The vacancy–Si complex (V_O–Si_Hf) in hafnium zirconate (HfZrO4) [Pc, #7] (polar orthorhombic phase, Hf and Zr in alternate (001) planes, charge -1, spin 1/2, on the O site with 2 Hf and 1 Zr at a mean 2.11 Å, about C1 symmetry, nucleus: O with 1 Si at 1.73 Å, 1 Hf at 2.09 Å and 1 Zr at 2.28 Å, 1.73 Å from the atom with the most spin) was studied in PBEsol on HSE06 geometries (remark: the sign means little, as η is near 1), where its ¹⁷O quadrupole coupling constant equals -2.68 MHz.
Within DD-PBE0 on HSE06 geometries, F on O's site next to Ti on Hf's site in monoclinic HfO2 [P21/c] (charge -1, spin 1, on the O site with 3 Hf at a mean 2.08 Å, about C1 symmetry, nucleus: O with 2 Hf at 1.98 to 2.06 Å and 1 Ti at 2.13 Å, 2.13 Å from the atom with the most spin) (remark: the sign means little, as η is near 1) is found to have a ¹⁷O quadrupole coupling constant of 0.39 MHz.
Within DD-PBE0 on HSE06 geometries, the H–Hf complex (H_i–Hf_Al) in alpha-aluminium oxide (charge +1, spin 1/2, about C1 symmetry, nucleus: O with 3 Al at 1.86 to 1.99 Å, 1 Hf at 2.00 Å and 1 H at 2.10 Å, 2.1 Å from the atom with the most spin, mean of 2 alike) (remark: this charge is never the stable one; the sign means little, as η is near 1) is found to have a ¹⁷O quadrupole coupling constant of 2.27 MHz.
Within r2SCAN on HSE06 geometries, substitutional Hg on the Ge site in rutile germanium oxide [P4_2/mnm, #136] (charge +1, spin 1/2, about D2h symmetry, nucleus: O with 3 Ge at 1.86 to 1.89 Å, 4.38 Å from the atom with the most spin, mean of 2 alike) is found to have a ¹⁷O quadrupole coupling constant of 7.96 MHz and a N↑ − N↓ in the atom's Voronoi cell of 0.041 electrons.
The N–La complex (N_O–La_Zr) in baddeleyite (zirconium oxide) (charge +3, spin 1/2, on the O site with 3 Zr at a mean 2.09 Å, about C1 symmetry, nucleus: O with 1 N at 1.34 Å, 2 Zr at 2.19 to 2.44 Å and 1 La at 2.40 Å, 1.34 Å from the atom with the most spin) was studied in r2SCAN on HSE06 geometries, where its ¹⁷O quadrupole coupling constant equals -11.7 MHz and its N↑ − N↓ in the atom's Voronoi cell equals 0.153 electrons.
Within PBEsol on HSE06 geometries, the N–N complex (N_O–N_O) in hafnium(IV) silicate (HfSiO4) [I4_1/amd, #141] (charge +1, spin 1/2, about C1 symmetry, nucleus: O with 1 Si at 1.61 Å and 2 Hf at 2.13 to 2.30 Å, 2.83 Å from the atom with the most spin) (remark: a lower, rearranged state exists; the sign means little, as η is near 1) is found to have a ¹⁷O quadrupole coupling constant of -2.50 MHz.
Within r2SCAN on HSE06 geometries, the S–F complex (S_O–F_O) in α-quartz silicon(IV) oxide (charge 0, spin 1/2, about C1 symmetry, nucleus: O with 2 Si at 1.60 to 1.61 Å, 2.97 Å from the atom with the most spin) (remark: this charge is never the stable one) is found to have a ¹⁷O quadrupole coupling constant of -5.50 MHz and a N↑ − N↓ in the atom's Voronoi cell of 0.082 electrons.
Within r2SCAN on HSE06 geometries, the Zn–Fe complex (Zn_Ga–Fe_Ga) in beta-gallia (charge 0, spin 2, on the Ga site with 4 O at a mean 1.84 Å and the Ga site with 6 O at a mean 2.00 Å, about C1 symmetry, nucleus: O with 3 Ga at 1.86 to 2.06 Å and 1 Fe at 2.13 Å, 2.13 Å from the atom with the most spin) is found to have a ¹⁷O quadrupole coupling constant of -2.11 MHz and a N↑ − N↓ in the atom's Voronoi cell of 0.068 electrons.
Within r2SCAN on HSE06 geometries, Li on Mg's site next to Sc on Mg's site in MgO [Fm-3m] (charge +1, spin 1/2, about Cs symmetry, nucleus: O with 5 Mg at 2.14 to 2.21 Å and 1 Li at 2.32 Å, with the most spin) (remark: HSE06, which gave the structure, may spread the hole too far) is found to have a ¹⁷O quadrupole coupling constant of -7.93 MHz and a N↑ − N↓ in the atom's Voronoi cell of 0.419 electrons.